DFT results

formula; symmetry; theory; result
rubidium strontium iridium hydride RbSrIrH₆; F-43m; r2SCAN meta-GGA; bulk modulus B 36 GPa
GaFrSeS; P-1; r2SCAN+rVV10; "zz component of the Fr electric-field-gradient tensor in its principal axis system 14.6 ×10²¹ V/m²; asymmetry parameter of the electric field gradient at Fr 0.28; zz component of the Ga electric-field-gradient tensor in its principal axis system -1.30 ×10²¹ V/m²; asymmetry parameter of the electric field gradient at Ga 0.73; absolute value of eQV_zz/h at the gallium nucleus 5.35 MHz; maximum gallium nuclear quadrupole resonance (NQR) frequency 2.90 MHz"
holmium iron boride HoFe₂B₂; I4/mmm; r2SCAN meta-GGA; "ρ × λ (worst axis) 19.7 ×10⁻¹⁶ Ω m²; spin polarization of the current 71 %"
yttrium iridium phosphide Y₃Ir₆P₅; Pmmn; r2SCAN meta-GGA; "Y 4d partial density of states at the Fermi level per eV per Y atom 0.43; Ir 5d partial density of states at the Fermi level per eV per Ir atom 0.33; P 3p partial density of states at the Fermi level per eV per P atom 0.19"
Rh₄Sn₅ intermetallic; Fmmm; r2SCAN meta-GGA; volume 19 Å^3/atom
hafnium niobium silicide HfNbSi₂; Pmc2₁; r2SCAN meta-GGA; "CIE 1976 lightness 76; CIELAB a* 1; b* coordinate in CIELAB colour space 3; C*_ab 3"
C₂₄H₄₂As₂Cl₂Pd; P-1; HSE06 hybrid DFT; "calculated E_g^dir 3.55 eV; calculated electronic band gap E_g with SOC included 3.51 eV"
C₃₂H₂₂CuF₂N₆S₄; C2/m; HSE06 hybrid DFT; max abs(m) in Cu atomic spheres 0.48 μB